First-principles data

## InGaAl5P7 (R3m, #160)
PET-OMAD-S (machine-learned potential) results
elastic constant C44: 34.98 GPa
Poisson's ratio from the Hill-averaged bulk and shear moduli: 0.282
empirically estimated Vickers hardness: 6.093 GPa
polycrystalline longitudinal sound velocity: 6.635 km s⁻¹
transverse wave speed c_T in a polycrystalline solid: 3.656 km s⁻¹
Θ_D (elastic): 439.2 K

## AuBi (P63/mmc, #194)
PET-OMat-S (machine-learned potential) results
elastic constant C44: 15.04 GPa
Poisson's ratio from the Hill-averaged bulk and shear moduli: 0.461
polycrystalline longitudinal sound velocity: 2.498 km s⁻¹
transverse wave speed c_T in a polycrystalline solid: 0.674 km s⁻¹
Θ_D (elastic): 77.01 K

## 4H-GaSe
PET-OMat-S+D3(BJ) (machine-learned potential) results
elastic constant C44: 8.92 GPa
Poisson's ratio from the Hill-averaged bulk and shear moduli: 0.253

## Pt6FeIr (P-3m1, #164)
MACE-MPA-0 (machine-learned potential) results
elastic constant C44: 44.15 GPa
Poisson's ratio from the Hill-averaged bulk and shear moduli: 0.368
polycrystalline longitudinal sound velocity: 4.183 km s⁻¹
transverse wave speed c_T in a polycrystalline solid: 1.913 km s⁻¹
Θ_D (elastic): 259.2 K

## Sc2SbTe (R-3m, #166)
MACE-MPA-0 (machine-learned potential) results
elastic constant C44: 47.74 GPa
Poisson's ratio from the Hill-averaged bulk and shear moduli: 0.254
polycrystalline longitudinal sound velocity: 4.438 km s⁻¹
transverse wave speed c_T in a polycrystalline solid: 2.548 km s⁻¹
Θ_D (elastic): 285.4 K

## Cd4HgZnSe6 (P3m1)
PBEsol results
elastic constant C44: 13.51 GPa
Poisson's ratio from the Hill-averaged bulk and shear moduli: 0.366
polycrystalline longitudinal sound velocity: 3.517 km s⁻¹
transverse wave speed c_T in a polycrystalline solid: 1.619 km s⁻¹
Θ_D (elastic): 180.5 K

## KAcFeH6 (P3m1, #156)
PET-OMat-S (machine-learned potential) results
elastic constant C44: 24.56 GPa
Poisson's ratio from the Hill-averaged bulk and shear moduli: 0.130
polycrystalline longitudinal sound velocity: 3.338 km s⁻¹
transverse wave speed c_T in a polycrystalline solid: 2.177 km s⁻¹
Θ_D (elastic): 312.5 K

## BaSrMgH6 (P3m1, #156)
PET-MAD-S 1.6 (machine-learned potential) results
elastic constant C44: 40.05 GPa
Poisson's ratio from the Hill-averaged bulk and shear moduli: 0.173
polycrystalline longitudinal sound velocity: 5.130 km s⁻¹
transverse wave speed c_T in a polycrystalline solid: 3.224 km s⁻¹
Θ_D (elastic): 447.9 K

## ZrPd (P4/nmm, #129), cell parameters taken from NbPd
PET-MAD-S 1.6 (machine-learned potential) results
elastic constant C44: 81.31 GPa
Poisson's ratio from the Hill-averaged bulk and shear moduli: 0.372

## Cr4HfSe8 (P-3m1)
SevenNet-l3i5 (machine-learned potential) results
elastic constant C44: 30.63 GPa
Poisson's ratio from the Hill-averaged bulk and shear moduli: 0.260
polycrystalline longitudinal sound velocity: 3.853 km s⁻¹
transverse wave speed c_T in a polycrystalline solid: 2.195 km s⁻¹
Θ_D (elastic): 262.1 K

## Nb2WMo (P4/mmm, #123)
PET-OMat-S (machine-learned potential) results
elastic constant C44: 41.44 GPa
Poisson's ratio from the Hill-averaged bulk and shear moduli: 0.382
polycrystalline longitudinal sound velocity: 5.097 km s⁻¹
transverse wave speed c_T in a polycrystalline solid: 2.230 km s⁻¹
Θ_D (elastic): 291.4 K

## AlB4NP4 (R3m, #160)
MACE-MPA-0 (machine-learned potential) results
elastic constant C44: 41.02 GPa
Poisson's ratio from the Hill-averaged bulk and shear moduli: 0.361
empirically estimated Vickers hardness: 6.881 GPa
polycrystalline longitudinal sound velocity: 8.394 km s⁻¹
transverse wave speed c_T in a polycrystalline solid: 3.914 km s⁻¹
Θ_D (elastic): 579.3 K

## Pb6MoW3O18 (R3, #146)
MACE-MPA-0 (machine-learned potential) results
elastic constant C44: 4.66 GPa
Poisson's ratio from the Hill-averaged bulk and shear moduli: 0.426
polycrystalline longitudinal sound velocity: 2.570 km s⁻¹
transverse wave speed c_T in a polycrystalline solid: 0.921 km s⁻¹
Θ_D (elastic): 119.7 K

## Al2GeSe (I-42d, #122)
SevenNet-0 (machine-learned potential) results
elastic constant C44: 20.34 GPa
Poisson's ratio from the Hill-averaged bulk and shear moduli: 0.340
polycrystalline longitudinal sound velocity: 4.456 km s⁻¹
transverse wave speed c_T in a polycrystalline solid: 2.193 km s⁻¹
Θ_D (elastic): 254.8 K

## MnCo2Al5 (I4/mmm, #139)
PET-OMat-S (machine-learned potential) results
elastic constant C44: 85.45 GPa
Poisson's ratio from the Hill-averaged bulk and shear moduli: 0.248
polycrystalline longitudinal sound velocity: 6.940 km s⁻¹
transverse wave speed c_T in a polycrystalline solid: 4.017 km s⁻¹
Θ_D (elastic): 562.8 K

## In4Al3Sb7 (R3m, #160), 29% unlike-species pairs, R3m ordering
PET-OMat-S (machine-learned potential) results
elastic constant C44: 18.08 GPa
Poisson's ratio from the Hill-averaged bulk and shear moduli: 0.286
empirically estimated Vickers hardness: 3.110 GPa
polycrystalline longitudinal sound velocity: 3.746 km s⁻¹
transverse wave speed c_T in a polycrystalline solid: 2.050 km s⁻¹
Θ_D (elastic): 210.7 K